First-principles data

## gas-phase dissociative electron attachment e⁻ + Ge(iPr)Cl3 → GeCl3⁻ + iPr
r2SCAN-D4//ωB97X-D3(BJ) results
remark: not checked against measurements
thermodynamic threshold energy at 0 K: -0.89 eV

## electron-induced heterolytic dissociation Rh(CO)(PH₃) → Rh(PH₃)⁻ + CO⁺ in the gas phase
PBE0-D3(BJ)//ωB97X-D3(BJ) results
remark: not checked against measurements; a ground state's spin is unsure
thermodynamic threshold energy at 0 K: 15.45 eV

## the gas-phase dissociative ionization e⁻ + AlHF → AlH + F⁺ + 2 e⁻
ωB97M-V//ωB97X-D3(BJ) results
remark: not checked against measurements
thermodynamic threshold energy at 0 K: 22.55 eV

## the gas-phase dissociative electron attachment e⁻ + ZnCl(OMe) → Zn(OMe)⁻ + Cl
CCSD(T)//ωB97X-D3(BJ) results
remark: not checked against measurements
thermodynamic threshold energy at 0 K: 2.84 eV

## F-atom loss on electron ionization of gaseous CrO₂F₂ (products: CrO₂F⁺ + F + 2 e⁻)
ωB97M-V//ωB97X-D3(BJ) results
remark: not checked against measurements
thermodynamic threshold energy at 0 K: 15.26 eV

## dissociative electron attachment to gas-phase TaCl₂Br₃ yielding Br⁻ and TaCl₂Br₂
r2SCAN-D4//ωB97X-D3(BJ) results
remark: not checked against measurements
thermodynamic threshold energy at 0 K: -0.27 eV

## gas-phase dissociative electron attachment e⁻ + GeH2(iPr) → GeH(iPr) + H⁻
CCSD(T)//ωB97X-D3(BJ) results
remark: not checked against measurements
thermodynamic threshold energy at 0 K: 1.69 eV

## gas-phase dissociative ionization e⁻ + AlH2(hmds) → AlH2⁺ + hmds + 2 e⁻, hmds: bis(trimethylsilyl)amido
r2SCAN-D4//ωB97X-D3(BJ) results
remark: not checked against measurements
thermodynamic threshold energy at 0 K: 11.77 eV

## gas-phase dissociative ionization e⁻ + BBr3(thf) → BBr2(thf)⁺ + Br + 2 e⁻, thf: tetrahydrofuran
B2GP-PLYP-D3(BJ)//ωB97X-D3(BJ) results
remark: not checked against measurements
thermodynamic threshold energy at 0 K: 9.02 eV

## H-atom loss on electron ionization of gaseous SnHI₃ (products: SnI₃⁺ + H + 2 e⁻)
r2SCAN-D4//ωB97X-D3(BJ) results
remark: not checked against measurements
thermodynamic threshold energy at 0 K: 10.27 eV

## gas-phase dissociative electron attachment e⁻ + WO2(NMe2)2 → WO2(NMe2) + NMe2⁻
B2GP-PLYP-D3(BJ)//ωB97X-D3(BJ) results
remark: not checked against measurements
thermodynamic threshold energy at 0 K: 3.54 eV

## WO₂⁻ formation by electron attachment to gas-phase WO₂Br with loss of a neutral bromine atom
r2SCAN-D4//ωB97X-D3(BJ) results
remark: not checked against measurements; includes a large, rough spin-orbit shift
thermodynamic threshold energy at 0 K: 2.26 eV

## gas-phase dissociative electron attachment e⁻ + MoO2Cl(OMe) → MoO2(OMe) + Cl⁻
B2GP-PLYP-D3(BJ)//ωB97X-D3(BJ) results
remark: not checked against measurements
thermodynamic threshold energy at 0 K: 0.93 eV

## the gas-phase dissociative ionization e⁻ + HfF3(OH) → HfF2(OH)⁺ + F + 2 e⁻
r2SCAN-D4//ωB97X-D3(BJ) results
remark: not checked against measurements
thermodynamic threshold energy at 0 K: 14.37 eV

## formation of the SiF₂Br⁺/Br⁻ ion pair in electron collisions with free SiF₂Br₂ molecules
ωB97M-V//ωB97X-D3(BJ) results
remark: not checked against measurements
thermodynamic threshold energy at 0 K: 9.15 eV

## the gas-phase dissociative ionization e⁻ + CuBr → Cu⁺ + Br + 2 e⁻
r2SCAN-D4//ωB97X-D3(BJ) results
remark: not checked against measurements; includes a large, rough spin-orbit shift
thermodynamic threshold energy at 0 K: 11.61 eV